Calculated properties

TPSS predicts that La2SnCl2 (space group R-3m) (remark: doubtful: it includes the strain energy of another functional's geometry) has a formation energy of -1.63 eV atom⁻¹.

GW (G0W0 from PBE) predicts that Ca2BiI (space group P3m1) has a theoretical VBM–CBM gap of 2.15 eV.

rMS-RPBEl predicts that Mg2Cd6S5Se3 (space group P3m1) (remark: doubtful: it includes the strain energy of another functional's geometry) has a formation energy of -0.75 eV atom⁻¹.

r2SCAN-L predicts that La3IrNi2Pb3 (space group P-62m) has a D(E) averaged from about 0.2 eV below to about 0.2 eV above E_F of 0.490 states/eV per atom.